TaTiSi₂ (tantalum titanium silicide) [R-3m], under biaxial strain of -1% in the (0001) plane
functional: r²SCAN
density of states within about 0.2 eV of the Fermi level: 0.557 states/eV per atom
mean Fermi velocity: 4.448 10⁵ m/s